Calculated properties

A neutral Al atom on Si's site in clean Si(001)-2×1, with its top layer of As (2.36 nm² cell) was studied in r2SCAN+rVV10 (remark: includes a rearrangement of the surface), where its mean aluminum–host bond length in the third atomic layer under a dimer row equals 2.41 Å.